Simulation summary

According to r2SCAN+rVV10, a gain peak (mostly the antisymmetric deformation of CH3 bonded to C; the higher in wavenumber of 2 such) in the infrared difference spectrum (after less before, reacting groups only, field normal to the surface, 20 cm-1 line width) of the step Si-H* + Hf(NEt2)4 → Si-Hf(NEt2)3* + HNEt2 on (2×1)-reconstructed Si(100) surface with each dimer atom capped by a single H (1.2 nm² cell) (remark: the product may have lower forms) has a harmonic wavenumber of 1491 cm^-1.
At the r2SCAN+rVV10 level, the reaction CrCl2* + F* → Cr vacancy + CrFCl2(g) at a top Cr atom (originally bonded to 5 F) on (01-12) CrF3 at the fivefold site (1.27 nm² cell) (remark: not checked against measurements; a state may be metastable; includes a rearrangement of the surface) shows an energy change on desorption of the etch product of 6.01 eV.
According to r2SCAN-D4//ωB97X-D3(BJ), the gas-phase dissociative ionization e⁻ + SbMe2(NiPr2) → SbMe2 + NiPr2⁺ (rearranged) + 2 e⁻ (remark: not checked against measurements) has a thermochemical threshold at 0 K of 6.65 eV.
According to ωB97X-D3(BJ), gaseous Ga(C2H5)I2 has a molecular dipole moment of 2.36 D.
At the GGA-PBEsol level, the band of the O-H stretch of hydrogen-bonded OH bonded to Si (one mode per cell) at the reacting site after the step O-HfCl3* + MeNH2 → O-HfCl2(NHMe)* + HCl (earlier: HfCl4 binds at O-H and loses Cl as HCl) on α-cristobalite SiO2(101) surface with 4.9 single silanol groups per nm² (1.6 nm² cell) (remark: such values missed their lab check in r2SCAN+rVV10; another conformer than in r2SCAN+rVV10; the product may have lower forms) shows a harmonic wavenumber of 2745 cm^-1.
According to rev-vdW-DF2, the band of the symmetric C-H stretch of CH2 bonded to C and N (the higher in wavenumber of 2 such; 2 modes per cell) at the reacting site after the step Hf(NEtMe)4 → Hf(NEtMe)3* + NEtMe* on clean Ge(100)-p(2×2) with buckled dimers (1.3 nm² cell) (remark: the product may have lower forms) has a d_avg of the bonds involved in the stretching mode of 1.109 Å.
At the r²SCAN level, polar orthorhombic Hf0.5Zr0.5O2 (space group 29) with cation-site Mg at 6.25% and compensating O vacancies on 3.12% of the O sublattice ((001) film at -2% biaxial strain, one quasi-random Hf15Zr15Mg2O62 cell, uniform polarization reversal with oxygen crossing the cation planes, through Pbcm) (remark: not checked against measurements) shows a ferroelectric switching barrier of 149.3 meV per formula unit, a ΔE(reversed − initial), same dopant site occupancy of 18.2 meV per formula unit and a switched charge density along c divided by two (Ps) of 70.0 μC cm⁻².
At the r2SCAN ΔSCF on r2SCAN+rVV10 geometries level, a surface Mo atom (bonded to 10 Mo, and to Hf of the adsorbate; level with the adsorbate-free surface's top heavy atom; one of 2 alike) beside intact adsorbed HfCp(NMe2)3 on clean (110) surface of molybdenum (coverage 0.89 per nm²) (remark: its lab check passed, but had no case like this; partly dissociated, with a bond stretched by over 18%) shows a Mo 3d5/2 binding energy (referenced to the Fermi level, calibrated to one measured line) of 227.48 eV, a Mo 3d5/2 core-level shift with respect to the substrate line of -0.42 eV, a Mo 3d5/2 CLS in the initial-state approximation, relative to the substrate peak of -0.35 eV and a final-state contribution to the Mo 3d5/2 core-level shift relative to the substrate peak of -0.07 eV.
According to r2SCAN + defect scattering theory, interstitial O in Cu2Al3 in P-3m1 (having pushed one Cu off its site) (remark: not checked against measurements; less reliable, as a host atom has left its site; another form has nearly the same energy) has an isotropic average of the dilute-limit defect resistivity per at.% of 27.2 μΩ cm per at.%, an a-axis residual resistivity per atomic percent in the dilute limit of 25.0 μΩ cm per at.% and a c-axis residual resistivity per atomic percent in the dilute limit of 31.5 μΩ cm per at.%.
At the r2SCAN+rVV10 level, a lone Ge adatom on otherwise adsorbate-free α-Al2O3(0001) shows a minimum adatom–O distance at the TS of the lowest-barrier hop of 2.11 Å, a Δz from the clean surface's topmost atom, at the saddle point of the hop with the lowest activation energy of 1.75 Å, a q_Bader at the saddle point of the easiest hop of 0.08 e and an adatom local spin magnetic moment, magnitude, by Hirshfeld analysis at the saddle of the minimum-barrier hop of 0.00 μB.
According to LAK on r2SCAN geometries, an O atom (neighbours Ga at 1.87 Å (which has 4 O), Ga at 1.87 Å (4 O), In at 2.20 Å (3 O); 3.92 Å from the defect) at an O vacancy holding one H (charge 0; as H on metal; the missing O was bonded to 1 In and 2 Zn; nearest metals Zn at 1.6 Å, Zn at 2.0 Å, In at 2.1 Å, Zn at 3.8 Å and In at 4.0 Å) in amorphous InGaZnO4 with a low mass density of 5.24 g cm⁻³ (remark: a learned potential made the glass; it may ionize in a larger cell; this form is never the stable one in HSE06) has an integrated s spin density within the atom's PAW sphere of 0.012 electrons and a p-electron spin moment of the atom within its PAW sphere of 0.045 electrons.
According to optB88-vdW//rev-vdW-DF2, the surface reaction Ni(CH2CHCH2)2(ads) → Ni(CH2CHCH2)(ads) + CH2CHCH2(ads) on Al/Ni-terminated NiAl(110) with preadsorbed Ni at a coverage of 22.4 nm⁻² (0.94 nm² cell) (remark: the same calculation in rev-vdW-DF2 missed its lab check on clean surfaces' barriers; the surface itself rearranges; the layer rearranges into a higher form than its reference, and a lower one may exist; an adsorbed state may be short-lived; the barrier may be too high, as the path starts above the reactants' lowest state; the saddle has no imaginary mode on a rigid slab; the saddle is mainly another motion than the bond's breaking) has a forward activation barrier from the adsorbed reactant of 0.40 eV.